Computed values

formula & symmetry & system & method & remark & hole effective mass mh* harmonically averaged over directions [m_e] \\
\hline
AlGa2O6Sc & R3, No. 146 & uniaxial strain ε = -1.2% along [0001] & DFT-PBE & doubtful & 1.132 \\